Computed values

Crystal  Symmetry  System  Functional  Remark  Result
low-density a-InGaZnO4 model with ρ = 4.75 g·cm⁻³  -  In atom (bonded to 6 O; 3.62 Å from the defect) at an O vacancy holding one H (charge +1; as H on metal; the missing O was bonded to 1 In, 1 Ga and 2 Zn; nearest metals Zn at 1.7 Å, Zn at 1.9 Å, Ga at 2.2 Å, In at 2.5 Å and Zn at 3.1 Å)  LAK on r2SCAN geometries  such values missed their lab check, which had only other elements; a learned potential made the glass; the sign means little, as η is near 1  C_Q(¹¹⁵In) -174 MHz
gas-phase reaction BMe2(NEtMe) → BHMe2 + MeN=CHMe  -  -  PBE0-D3(BJ)  not checked against measurements  single-step barrier height in enthalpy at 298 K 223.8 kJ mol⁻¹; single-step entropy of activation, ΔS‡, at 298 K and 1 bar -14 J/(mol K)
fcc platinum  -  diffusion of interstitial F, path: the lowest for long-range travel  PBEsol  it may have changed its form; this method missed its lab check  migration energy at -2% biaxial strain in the (111) plane for the most favorable orientation 0.356 eV
Si-doped InAs (F-43m, 2.8×10²⁰ cm⁻³, 1.56% of In sites substituted)  -  periodic dopant array, charge state q = 0, cell fixed to the undoped r2SCAN+rVV10 lattice, no SOC  r2SCAN  the same calculation in HSE06 missed its lab check  calculated dopant-induced band-gap change ΔEg between host-derived band edges -0.043 eV
gas-phase reaction Si(CH3)3(OC(CH3)(CHC(CH3)(O))) → Si(CH3)3(OC(CH3)(CHCO)) + CH3  -  -  ωB97M-V//PBE0-D3(BJ)  -  ΔH_rxn at 298 K 353.8 kJ mol⁻¹
the gas-phase reaction HfMe4 → HfMe3 + Me  -  -  r2SCAN-D4//PBE0-D3(BJ)  not checked against measurements  bond dissociation energy at 298 K (as an enthalpy) 318.8 kJ mol⁻¹
the reactant complex of the gas-phase reaction Hf(CH3O)3Cp + Si(OH)2(OSiH3)2 → Hf(OSi(OH)(OSiH3)2)(CH3O)2Cp + CH3OH  -  singlet; second reactant: a molecular model of a geminal silanol; surface modeled: silica  r2SCAN-D4//ωB97X-D3(BJ)  not checked against measurements  enthalpy at 298 K with respect to the infinitely separated reactants -66.9 kJ mol⁻¹
alpha-aluminium oxide  R-3c  O-O pair (O_i–O_i), ground-state structure at each charge state q  DD-r2SCAN  the supercell may bias an open shell's anisotropy; not checked against measurements  lowest of the three principal elastic dipole components, charge +1, Fermi level pinned to the VBM (positive = lattice dilation) 27.5 eV; elastic dipole tensor, middle principal component, q = +1, EF at VBM, positive if the defect expands the lattice 32.1 eV; largest principal value of the elastic dipole tensor in charge state +1 with the Fermi level at the VBM (positive for lattice expansion) 42.2 eV
baddeleyite-type hafnium dioxide  -  Cu atom occupying a Hf lattice site (Cu_Hf), N↑ − N↓ equivalent to 2 μB at q = -1 and 1 μB at q = -2, higher-lying local minimum at q = -2  r2SCAN  the spin is unsure; such energies were too low in their lab check  Eem for electron capture at q = -1 (vertical, if radiative) 2.18 eV; vertical optical ionization energy, electron to the conduction band, initial charge state -2 3.84 eV
β-Si3N4(0001) with 6.0 NH2 and 6.0 NH per nm²  -  reaction N-H* + Mo(NtBu)2(NMe2)2 → N-Mo(NtBu)2(NMe2)* + HNMe2 (first ligand exchange), 1.50 nm² cell  transition-state theory on HSE06-D3(BJ)//r2SCAN+rVV10  r2SCAN+rVV10 missed its lab check on barriers  log10 k_ads→TS (k in s⁻¹) at 100 °C 1.5; log10 k_ads→TS (k in s⁻¹) at 200 °C 3.7; log10 k_ads→TS (k in s⁻¹) at 300 °C 5.2; log10 k_ads→TS (k in s⁻¹) at 400 °C 6.2
A15 SbTa3  -  r2SCAN lattice parameters and atomic positions  LAK + Boltzmann transport with a constant mean free path  the same calculation in r2SCAN missed its lab check  initial slope dρ_H/dB of the ordinary Hall resistivity at 295 K (negative if electron-like) 7.04 ×10⁻¹⁰ m³/C
SiH2(NHtBu)2 adsorbed on hydroxylated hexagonal La2O3(0001), with 10.0 OH per nm²  -  molecular adsorption, coverage 0.83 nm⁻²  r2SCAN+rVV10  not checked against measurements; one of several forms of this termination; the surface is metastable, as it has a lower form; a bond of the surface opens  adsorbate binding energy Eb (more negative = stronger binding) -1.25 eV
gaseous WF5(SH)  -  name: pentafluoro(sulfanyl)tungsten  PBE0-D3(BJ)//ωB97X-D3(BJ)  not checked against measurements  vertical IE 10.96 eV; adiabatic ionization energy (AIE) 9.95 eV; vertical electron affinity 2.76 eV; electron affinity E(optimized neutral) − E(optimized anion) 3.18 eV; E(neutral) − E(anion) at the anion's equilibrium geometry 3.67 eV
gaseous SbH2(SiH3)  -  name: dihydrido(silyl)antimony  binary-encounter-Bethe (BEB) theory on Hartree-Fock orbitals with an ωB97M-V threshold  not checked against measurements  10 eV total electron ionisation (EI) cross-section 0.206 Å²; 12 eV total electron ionisation (EI) cross-section 0.883 Å²; 15 eV total electron ionisation (EI) cross-section 2.56 Å²; 20 eV total electron ionisation (EI) cross-section 5.20 Å²; 30 eV total electron ionisation (EI) cross-section 8.41 Å²; 50 eV total electron ionisation (EI) cross-section 10.1 Å²
Au2Ga  Cmc2_1  r²SCAN geometry, a < c < b setting  LAK + Boltzmann transport with a constant mean free path  the same calculation in r2SCAN missed its lab check  295 K Hall concentration (unsigned, from the mean Hall coefficient) 1.87 ×10²² cm⁻³; ratio of Hall mobility to mean free path (in nm) at 295 K 1.34 cm²/(V s)
SiBCN (amorphous, 8 at% H, model formula Si28B24N54C8H10)  -  one NH3 molecule, at one cell's bottleneck, in a ring of 4 Si, 5 B and 9 N atoms, centred 1.65 Å from the nearest atom of the undisturbed glass, closest contact N to H 1.84 Å, at the transition state  r2SCAN+rVV10  the glass is a bond-switching model; for the intact gas, which may also react with the glass; a lower path may be missing  7th highest harmonic frequency of the guest (host atoms fixed) 490 cm⁻¹; 8th highest harmonic frequency of the guest (host atoms fixed) 410 cm⁻¹; 9th highest harmonic frequency of the guest (host atoms fixed) 320 cm⁻¹; 10th highest harmonic frequency of the guest (host atoms fixed) 250 cm⁻¹; 11th highest harmonic frequency of the guest (host atoms fixed) 180 cm⁻¹
tungsten disilicide  I4/mmm  C11b, [100](010) shear, all other σij = 0  r2SCAN  past the first instability in r2SCAN  relative volume change at 17.5% shear strain 3.3 %; relative volume change at 21% shear strain 4.7 %; relative volume change at 24.5% shear strain 6.2 %; relative volume change at 28% shear strain 7.8 %; relative volume change at 29.8% shear strain 8.7 %; relative volume change at 31.5% shear strain 9.2 %
Si3Ge (P-4m2) doped with bismuth to 2.5×10²⁰ cm⁻³ (2.08% of the germanium sites)  -  ordered alloy, periodic dopants in charge state q = 0, undoped lattice parameters from r2SCAN, w/o SOC  LAK on r2SCAN geometries  the same calculation in HSE06 missed its lab check  rigid-band optical mass m*_opt along c of the undoped crystal at matched electron density 0.359 m_0; free-carrier optical mass for light polarized perpendicular to c (rigid-band host, equal electron concentration) 0.515 m_0
reaction Mo((CH3)3CN)* → Mo(CH3C(CH2)(CH3)N)* + H* on Si-terminated Mo5Si3(110)  -  -  optB88-vdW//rev-vdW-DF2  this method puts whole depositions too far uphill  ΔE_rxn (species adsorbed separately) 0.08 eV
aqueous conversion of [Co(C2H7NO)(OH)(H2O)3]⁺ (octahedral, quartet, ligand bound by 1 alcohol OH and 1 amine N, protonated at coordinated alcohol O) to [Co(C2H7NO)(OH)(H2O)2]⁺ (trigonal bipyramidal, quartet, ligand bound by 1 alcohol OH and 1 amine N, protonated at coordinated alcohol O)  -  balanced by liquid water; ligand, in any protonation state: ethanolamine  r2SCAN-D4/SMD//B3LYP-D4 with no outer waters  not checked against measurements  standard Gibbs free energy change at 25 °C 0.4 kJ mol⁻¹
the gas-phase ion-pair formation e⁻ + NEtMe2 → CH3N(CH2)CH2CH3⁺ + H⁻ + e⁻  -  parent molecule: ethyldimethylamine  B2GP-PLYP-D3(BJ)//ωB97X-D3(BJ)  not checked against measurements  0 K thermochemical limit for the reaction 8.65 eV
amorphous In-Ga-Zn oxide (In:Ga:Zn = 4:2:3)  -  In atom (neighbours O at 2.08, 2.09, 2.17, 2.24, 2.37 and 2.40 Å; nearest metal In at 3.01 Å), defect-free, quenched sample 2  HSE06 ΔSCF on r2SCAN geometries  not checked against measurements; a learned potential made the glass  In 3d chemical shift in binding energy, referenced to the average of all In sites in the defect-free film 0.21 eV
wet-etch step in which aqueous HF2⁻ breaks the Si-Ge bond of the SiGe cluster model SiF3-GeH3  -  3 additional explicit H₂O, etchant at 1 mol L⁻¹, associative reaction path  ωB97M-V/SMD//B3LYP-D4  this method missed its lab check; ωB97M-V's barriers for Ge and SiGe are far above those from measured etch rates  gas-phase electronic energy component of the Gibbs free energy of activation at 25 °C 128.5 kJ mol⁻¹; continuum solvation contribution to the Gibbs energy of activation at 25 °C -94.1 kJ mol⁻¹; zero-point correction to the Gibbs free energy barrier at 25 °C -2.1 kJ mol⁻¹; ΔH_therm contribution to ΔG‡(25 °C) -2.6 kJ mol⁻¹; −TΔS‡ at 25 °C 7.7 kJ mol⁻¹
gas-phase reaction ZnMe2 + H2O → ZnMe(OH) + CH4  -  -  ωB97M(2)//PBE0-D3(BJ)  not checked against measurements; the barrier from the reactants' complex may be much higher  one-step barrier height in enthalpy at 298 K with respect to the free reactants 82.6 kJ mol⁻¹
zinc(II) sulfide  F-43m  coherent (111) twin boundary, rotational twin, p-type, carrier concentration 10×10^20 cm^-3  HSE06 on r2SCAN geometries  not checked against measurements; the cell has little or no gap  planar fault energy 2.8 mJ/m²
the gas-phase reaction Al(CH3CH(CH2)CH3)2(hfac) → AlH(CH3CH(CH2)CH3)(hfac) + CH3C(CH2)CH3  -  hfac: hexafluoroacetylacetonate  RPBE//PBE0-D3(BJ)  not checked against measurements  ΔH_rxn at 298 K 57.2 kJ mol⁻¹
SiO2 on biaxially strained Si0.75Ge0.25(110) (in-plane lattice constant of Si)  -  Si dangling bond (backed by three Si, a centre of the Pb family) near the interface, 0.7 Å into the Si0.75Ge0.25 from interface 2, total charge +1, reaction: Si-H → bare Si + H in a nearby bond  HISS  one path at one site in one model; may include a change elsewhere in the stack; the same calculation in HSE06 missed its lab check  Ea,rev 0.84 eV
adsorbed CCHC on Ru(0001)  -  -  r2SCAN+rVV10//rev-vdW-DF2  the same calculation in rev-vdW-DF2 missed its lab check  formation energy relative to CH4(g) and H2(g) 3.60 eV
4H-silicon carbide  -  Sn atom occupying a C lattice site (Sn_C), polytype 4H, h site of the C sublattice, defect charge +2  r2SCAN  rough, as its electronic state depends on the k-points  distance between Sn and its 4th closest Si neighbour 2.42 angstrom; bond-stretching force constant k between Sn and its 4th closest Si atom 8.2 eV/Å²
gas-phase reaction AsMe2Et → AsMe2 + Et  -  -  a collision-limit estimate on r2SCAN-D4//PBE0-D3(BJ)  not checked against measurements  common logarithm of an upper bound on the high-pressure-limit rate constant in s⁻¹ at 200 °C -6.4; common logarithm of an upper bound on the high-pressure-limit rate constant in s⁻¹ at 300 °C -1.9; common logarithm of an upper bound on the high-pressure-limit rate constant in s⁻¹ at 400 °C 1.3
Zr-doped anatase TiO2 (6 Zr replacing Ti per 8 f.u.)  -  one special quasirandom structure, stress-free  PBEsol  the same calculation in r2SCAN+rVV10 missed its lab check; these methods wrongly put other TiO2 phases below rutile  energy relative to rutile -67.2 meV per formula unit
oxidation of SiHF2–GeH3 (SiGe model cluster) at the Si–Ge bond by CH3COOOH(aq)  -  with 3 extra water molecules treated explicitly, 1 mol L⁻¹ etchant, oxidation via a multistep mechanism  ωB97M-V/C-PCM//B3LYP-D4  this method missed its lab check; ωB97M-V's barriers for Ge and SiGe are far above those from measured etch rates  activation free energy at 25 °C (largest rise from the reactants or any earlier minimum) 60.7 kJ mol⁻¹; log10 of the Eyring rate constant per bond (s⁻¹) at 25 °C and 1 M etchant 2.2